Computed values

NiFeTi₂Sb₂ (space group R3m) | HSE06 + SOC | undoped conductivity over relaxation time (a, 900 K) 0.0023 ×10¹⁸ per Ω m s | undoped conductivity over relaxation time (c, 900 K) 0.0031 ×10¹⁸ per Ω m s
TiSrBaSe₄ (space group P2₁/m) | r2SCAN + SOC | undoped conductivity over relaxation time (best conducting, 900 K) 9.1e-05 ×10¹⁸ per Ω m s | undoped conductivity over relaxation time (second, 900 K) 1.8e-05 ×10¹⁸ per Ω m s | undoped conductivity over relaxation time (third, 900 K) 7.8e-06 ×10¹⁸ per Ω m s
Sr₄AsNTe (space group Cmcm) | r2SCAN + SOC (remark: The undoped crystal's own electrons and holes change the coefficient by 10 μV/K or more up to 10¹⁹ per cm³ at 900 K, and the second set's often at heavier doping and lower temperature too. Those values hang on the gap, and on giving electrons and holes the same relaxation time. r2SCAN usually makes a gap too narrow. HSE06 gives these bands a gap of 1.13 eV) | undoped conductivity over relaxation time (a, 300 K) 4.5e-06 ×10¹⁸ per Ω m s | undoped conductivity over relaxation time (b, 300 K) 1.3e-06 ×10¹⁸ per Ω m s | undoped conductivity over relaxation time (c, 300 K) 4.4e-06 ×10¹⁸ per Ω m s
AgLaSrTe₂S (space group Cmcm) | HSE06 + SOC | undoped conductivity over relaxation time (a, 600 K) 1.1e-05 ×10¹⁸ per Ω m s | undoped conductivity over relaxation time (b, 600 K) 6.2e-06 ×10¹⁸ per Ω m s | undoped conductivity over relaxation time (c, 600 K) 2.9e-06 ×10¹⁸ per Ω m s
marcasite FeTe₂ (space group Pnnm) | HSE06 + SOC | undoped conductivity over relaxation time (a, 600 K) 0.00020 ×10¹⁸ per Ω m s | undoped conductivity over relaxation time (a, 900 K) 0.014 ×10¹⁸ per Ω m s | undoped conductivity over relaxation time (b, 600 K) 0.00020 ×10¹⁸ per Ω m s | undoped conductivity over relaxation time (b, 900 K) 0.014 ×10¹⁸ per Ω m s | undoped conductivity over relaxation time (c, 600 K) 0.00045 ×10¹⁸ per Ω m s | undoped conductivity over relaxation time (c, 900 K) 0.030 ×10¹⁸ per Ω m s
Ge2TeSe (space group R-3m) | HSE06 + SOC | undoped conductivity over relaxation time (a, 300 K) 0.00037 ×10¹⁸ per Ω m s | undoped conductivity over relaxation time (a, 600 K) 0.11 ×10¹⁸ per Ω m s | undoped conductivity over relaxation time (a, 900 K) 1.1 ×10¹⁸ per Ω m s | undoped conductivity over relaxation time (c, 300 K) 0.00040 ×10¹⁸ per Ω m s | undoped conductivity over relaxation time (c, 600 K) 0.11 ×10¹⁸ per Ω m s | undoped conductivity over relaxation time (c, 900 K) 1.1 ×10¹⁸ per Ω m s
Sr6P3N (space group R-3) | r2SCAN + SOC (remark: The undoped crystal's own electrons and holes change the coefficient by 10 μV/K or more up to 10¹⁸ per cm³ at 900 K, and the second set's often at heavier doping and lower temperature too. Those values hang on the gap, and on giving electrons and holes the same relaxation time. r2SCAN usually makes a gap too narrow; The holes are so heavy that they may hop rather than move in bands, which the calculation assumes) | undoped conductivity over relaxation time (600 K) 0.00013 ×10¹⁸ per Ω m s
Nb₂SrO₄ (space group Pbcm) | r2SCAN + SOC | undoped conductivity over relaxation time (600 K) 1.8e-05 ×10¹⁸ per Ω m s
CaGe2 (space group P-3m1) | r2SCAN + SOC (remark: The undoped crystal's own electrons and holes change the coefficient by 10 μV/K or more up to 10²⁰ per cm³ at 300 K, up to 10²⁰ at 600 K and up to 10²⁰ at 900 K, and the second set's often at heavier doping and lower temperature too. Those values, of which some even have their sign reversed, hang on the overlap, and on giving electrons and holes the same relaxation time. r2SCAN can close a real gap. HSE06 gives these bands no gap) | undoped conductivity over relaxation time (c, 300 K) 51 ×10¹⁸ per Ω m s | undoped conductivity over relaxation time (c, 600 K) 47 ×10¹⁸ per Ω m s | undoped conductivity over relaxation time (c, 900 K) 48 ×10¹⁸ per Ω m s
ZnMgLa₂S₅ (space group Cmc2₁) | HSE06 + SOC | undoped conductivity over relaxation time (900 K) 2e-05 ×10¹⁸ per Ω m s
LiTaO2 (space group P63/mmc) | r2SCAN + SOC | undoped conductivity over relaxation time (900 K) 5.4e-05 ×10¹⁸ per Ω m s
Ag2SnF6 (space group P42/mnm) | r2SCAN + SOC (remark: The undoped crystal's own electrons and holes change the coefficient by 10 μV/K or more up to 10¹⁸ per cm³ at 900 K, and the second set's often at heavier doping and lower temperature too. Those values hang on the gap, and on giving electrons and holes the same relaxation time. r2SCAN usually makes a gap too narrow. HSE06 gives these bands a gap of 3.17 eV; The holes are so heavy that they may hop rather than move in bands, which the calculation assumes) | undoped conductivity over relaxation time (900 K) 0.00069 ×10¹⁸ per Ω m s
AgPtAsS2 (space group Cmc21) | HSE06 + SOC | undoped conductivity over relaxation time (a, 300 K) 3.8e-06 ×10¹⁸ per Ω m s | undoped conductivity over relaxation time (b, 300 K) 2e-06 ×10¹⁸ per Ω m s
SnZnO₂ (space group C2/m) | r2SCAN + SOC | undoped conductivity over relaxation time (900 K) 9.4e-05 ×10¹⁸ per Ω m s
BaYCuTe2S (space group Cmcm) | r2SCAN + SOC (remark: The undoped crystal's own electrons and holes change the coefficient by 10 μV/K or more up to 10¹⁹ per cm³ at 900 K, and the second set's often at heavier doping and lower temperature too. Those values hang on the gap, and on giving electrons and holes the same relaxation time. r2SCAN usually makes a gap too narrow. HSE06 gives these bands a gap of 1.06 eV) | undoped conductivity over relaxation time (300 K) 2e-06 ×10¹⁸ per Ω m s
Pb2O3 (space group Cmcm) | HSE06 + SOC | undoped conductivity over relaxation time (900 K) 8.7e-05 ×10¹⁸ per Ω m s
Ba4Zr3S10 (space group I4/mmm) | HSE06 + SOC | undoped conductivity over relaxation time (c, 600 K) 6.5e-06 ×10¹⁸ per Ω m s | undoped conductivity over relaxation time (c, 900 K) 0.00033 ×10¹⁸ per Ω m s
Cu2ZnSnS4 (space group P-42c) | HSE06 + SOC | undoped conductivity over relaxation time (600 K) 1.9e-05 ×10¹⁸ per Ω m s
SnAg₃P₇ (space group P2₁/m) | r2SCAN + SOC (remark: The undoped crystal's own electrons and holes change the coefficient by 10 μV/K or more up to 10¹⁸ per cm³ at 600 K and up to 10¹⁹ at 900 K, and the second set's often at heavier doping and lower temperature too. Those values hang on the gap, and on giving electrons and holes the same relaxation time. r2SCAN usually makes a gap too narrow. HSE06 gives these bands a gap of 1.09 eV) | undoped conductivity over relaxation time (best conducting, 300 K) 4e-06 ×10¹⁸ per Ω m s | undoped conductivity over relaxation time (second, 300 K) 3.7e-06 ×10¹⁸ per Ω m s
In₄CdAs₄Se (space group R3m) | r2SCAN + SOC (remark: The undoped crystal's own electrons and holes change the coefficient by 10 μV/K or more up to 10¹⁸ per cm³ at 300 K, up to 10¹⁹ at 600 K and up to 10²⁰ at 900 K, and the second set's often at heavier doping and lower temperature too. Those values, of which some even have their sign reversed, hang on the gap, and on giving electrons and holes the same relaxation time. r2SCAN usually makes a gap too narrow. HSE06 gives these bands a gap of 0.35 eV) | undoped conductivity over relaxation time (a, 300 K) 0.20 ×10¹⁸ per Ω m s
Cd₄OS₃ (space group Pmn2₁) | HSE06 + SOC | undoped conductivity over relaxation time (900 K) 0.00011 ×10¹⁸ per Ω m s
ordered Cd₀.₂Zn₀.₈S (space group P3m1) | r2SCAN + SOC | undoped conductivity over relaxation time (900 K) 1.8e-05 ×10¹⁸ per Ω m s
ordered W₀.₇₅Mo₀.₂₅SeS (space group P3m1) | r2SCAN + SOC (remark: The undoped crystal's own electrons and holes change the coefficient by 10 μV/K or more up to 10¹⁹ per cm³ at 900 K, and the second set's often at heavier doping and lower temperature too. Those values hang on the gap, and on giving electrons and holes the same relaxation time. r2SCAN usually makes a gap too narrow. HSE06 gives these bands a gap of 0.95 eV) | undoped conductivity over relaxation time (c, 600 K) 0.00013 ×10¹⁸ per Ω m s | undoped conductivity over relaxation time (c, 900 K) 0.0053 ×10¹⁸ per Ω m s
ZnNaAs (space group P4/nmm) | HSE06 + SOC | undoped conductivity over relaxation time (600 K) 6.3e-05 ×10¹⁸ per Ω m s | undoped conductivity over relaxation time (900 K) 0.0054 ×10¹⁸ per Ω m s
As2Te2Se (space group R-3m) | r2SCAN + SOC (remark: The undoped crystal's own electrons and holes change the coefficient by 10 μV/K or more up to 10¹⁸ per cm³ at 600 K and up to 10¹⁹ at 900 K, and the second set's often at heavier doping and lower temperature too. Those values, of which some even have their sign reversed, hang on the gap, and on giving electrons and holes the same relaxation time. r2SCAN usually makes a gap too narrow. HSE06 gives these bands a gap of 0.61 eV) | undoped conductivity over relaxation time (a, 600 K) 0.14 ×10¹⁸ per Ω m s
Ag₃AsO₄ (space group C2/c) | HSE06 + SOC | undoped conductivity over relaxation time (600 K) 2.9e-05 ×10¹⁸ per Ω m s
Sb₈Te₉ (space group R3̄m) | HSE06 + SOC | undoped conductivity over relaxation time (a, 900 K) 8.0 ×10¹⁸ per Ω m s | undoped conductivity over relaxation time (c, 300 K) 0.54 ×10¹⁸ per Ω m s | undoped conductivity over relaxation time (c, 600 K) 0.65 ×10¹⁸ per Ω m s
AuI (space group P4₂/ncm) | HSE06 + SOC | undoped conductivity over relaxation time (a, 900 K) 5.1e-05 ×10¹⁸ per Ω m s | undoped conductivity over relaxation time (c, 900 K) 3.1e-05 ×10¹⁸ per Ω m s
Sb₂S₃ (space group P1̄) | r2SCAN + SOC | undoped conductivity over relaxation time (900 K) 4e-05 ×10¹⁸ per Ω m s
SnAu₂K₂S₄ (space group P1̄) | r2SCAN + SOC | undoped conductivity over relaxation time (best conducting, 900 K) 2.8e-05 ×10¹⁸ per Ω m s | undoped conductivity over relaxation time (second, 900 K) 1.9e-05 ×10¹⁸ per Ω m s | undoped conductivity over relaxation time (third, 900 K) 1.7e-05 ×10¹⁸ per Ω m s
PdGeS₃ (space group C2/m) | r2SCAN + SOC (remark: The undoped crystal's own electrons and holes change the coefficient by 10 μV/K or more up to 10¹⁸ per cm³ at 900 K, and the second set's often at heavier doping and lower temperature too. Those values hang on the gap, and on giving electrons and holes the same relaxation time. r2SCAN usually makes a gap too narrow. HSE06 gives these bands a gap of 2.22 eV) | undoped conductivity over relaxation time (best conducting, 600 K) 2.8e-05 ×10¹⁸ per Ω m s | undoped conductivity over relaxation time (second, 600 K) 2.1e-05 ×10¹⁸ per Ω m s
Hf2N2Se (space group P63/mmc) | HSE06 + SOC | undoped conductivity over relaxation time (a, 600 K) 6.8e-06 ×10¹⁸ per Ω m s | undoped conductivity over relaxation time (a, 900 K) 0.0013 ×10¹⁸ per Ω m s | undoped conductivity over relaxation time (c, 600 K) 3.5e-06 ×10¹⁸ per Ω m s | undoped conductivity over relaxation time (c, 900 K) 0.00054 ×10¹⁸ per Ω m s